Computed values

[PET-MAD-S 1.6 (machine-learned potential)] chalcopyrite ZnGeSb2, point defect Te_Sb, on 1 of 16 sublattice sites: energy of substitution = 0.08 eV
[r2SCAN+D3(BJ)-ATM] lautite (CuAsS) (Pnma, No. 62), point defect N_S, on 1 of 8 sublattice sites: energy of substitution = 1.99 eV
[HSE06] Cd3S2Se (Fdd2, No. 43), point defect Sb_Se, on 1 of 4 sublattice sites (remark: doubtful: it includes the strain energy of another functional's geometry): energy of substitution = 2.76 eV
[r2SCAN+D3(BJ)] ZrSnSe4 (Cmc21, No. 36), point defect P_Se (site 4 of 4), on 1 of 24 sublattice sites (remark: doubtful): energy of substitution = 1.29 eV
[LDA] Mg3CdO4 (Cmmm, No. 65), point defect N_O (next to 1 Cd and 5 Mg), on 1 of 16 sublattice sites (remark: doubtful: it includes the strain energy of another functional's geometry): energy of substitution = 5.27 eV
[r2SCAN] φ-AgIn2 (I4/mcm, No. 140), point defect Ca_In, on 1 of 16 sublattice sites: energy of substitution = -1.27 eV
[rVV10] W2S2SeTe (P3m1, No. 156), point defect I_Te (site 2 of 2), on 1 of 6 sublattice sites (remark: doubtful): energy of substitution = 0.47 eV
[SOGGA] Fe3Ni (I4/mmm), Au substituting for Fe (site 1 of 2), 1 in 27 (remark: doubtful: it includes the strain energy of another functional's geometry): energy of substitution = 0.16 eV
[PBEsol] palmierite-type Ba3Nb2O8 (R-3m), Ta substituting for Nb, 1 in 4: energy of substitution = -0.39 eV
[HSE06] D019 Fe3Ga, point defect Mn_Fe, on 1 of 18 sublattice sites (remark: doubtful: it includes the strain energy of another functional's geometry): energy of substitution = 0.00 eV
[PBEsol] Al4Zr2C5 (R-3m, No. 166), point defect Na_Zr, on 1 of 6 sublattice sites: energy of substitution = 6.47 eV
[optB88-vdW] Ta2MoSe4Te2 (P3m1), Cl substituting for Te (site 2 of 2), 1 in 8 (remark: doubtful: it includes the strain energy of another functional's geometry): energy of substitution = -0.94 eV
[PBEsol] La4Ag3Sn (I4/mmm, No. 139), point defect In_Sn, on 1 of 4 sublattice sites: energy of substitution = 0.68 eV
[r2SCAN+SOC] LaPdGaAl (R3m, No. 160), point defect Ge_Ga, on 1 of 8 sublattice sites (remark: doubtful: it includes the strain energy of another functional's geometry): energy of substitution = -0.32 eV
[HSE06] Sn4GeSe5 (I4, No. 79), point defect Pb_Ge, on 1 of 4 sublattice sites: energy of substitution = -0.87 eV
[vdW-DF2] alpha-CaF2, point defect Cu_Ca, on 1 of 8 sublattice sites (remark: doubtful: it includes the strain energy of another functional's geometry): energy of substitution = 8.45 eV
[PBEsol+D3] Cd5Zn2Se7 (Cm), As substituting for Se (site 1 of 7), 1 in 21 (remark: doubtful: it includes the strain energy of another functional's geometry): energy of substitution = 1.89 eV
[MACE-MPA-0 (machine-learned potential)] Zr2Pt3NiSi4 (P-4m2, No. 115), point defect Pd_Ni, on 1 of 4 sublattice sites: energy of substitution = 0.03 eV
[r2SCAN+D3(BJ)] Ba3SrNb2O9 (P-3m1), C substituting for O (6-fold site), 1 in 18: energy of substitution = 8.30 eV
[PBEsol] Pb7S5Se2 (C2/m, No. 12), point defect Au_Pb (site 4 of 4), on 1 of 21 sublattice sites: energy of substitution = 2.09 eV
[LDA] Y3CuAl3Si2 (P31m, No. 157), point defect Sn_Al, on 1 of 9 sublattice sites (remark: doubtful: it includes the strain energy of another functional's geometry): energy of substitution = 0.36 eV
[PBEsol] Cd3Zn3S2Se4 (Cm, No. 8), point defect Al_Zn (site 2 of 3), on 1 of 9 sublattice sites: energy of substitution = 0.61 eV
[HSE06] Ti3Co2Au3 (P-62m, No. 189), point defect Cd_Au, on 1 of 9 sublattice sites: energy of substitution = 0.56 eV
[HSE06] MgTi2O4 (R3m), N substituting for O (site 4 of 4), 1 in 16 (remark: doubtful: the cells may differ in a second way, such as a distortion that only some of them made, so their differences needn't come from the stated change): energy of substitution = 2.00 eV
[r2SCAN] ilmenite-type LiNbO3 (R-3), Ba substituting for Nb, 1 in 8: energy of substitution = 8.05 eV
[rVV10] orthorhombic GeS (Pnma, No. 62), point defect Bi_Ge, on 1 of 16 sublattice sites (remark: doubtful): energy of substitution = 0.74 eV
[SevenNet-l3i5 (machine-learned potential)] BeZn4Te5 (R3m), Li substituting for Zn (site 3 of 4), 1 in 16: energy of substitution = -0.34 eV
[PET-OMat-S (machine-learned potential)] Na2SrO2 (P-3m1, No. 164), point defect La_Sr, on 1 of 6 sublattice sites: energy of substitution = -0.64 eV
[WC] stannite Cu2ZnGeS4 (I-42m, No. 121), point defect Ga_Cu, on 1 of 10 sublattice sites (remark: doubtful: it includes the strain energy of another functional's geometry): energy of substitution = 0.88 eV
[r2SCAN] SrTa4O11 (P6322, No. 182), point defect P_O (site 2 of 3), on 1 of 22 sublattice sites: energy of substitution = 6.96 eV
[rVV10] Mg2TeCl2 (R-3m, No. 166), point defect Bi_Te, on 1 of 7 sublattice sites: energy of substitution = 2.05 eV
[HSE06] NbW2Mo (F-43m, No. 216), point defect Ti_W (next to 4 Mo and 4 W), on 1 of 16 sublattice sites: energy of substitution = 0.12 eV